Computed values

- monoclinic RbHgF$_2$Br (110) (space group P2$_1$/m), 15.6 Å film: HSE06 hybrid DFT ionization energy 7.67 eV
- Cs2LiSb (space group Cmcm), (010) surface, 21.8 Å film: SG4 ionization energy 2.31 eV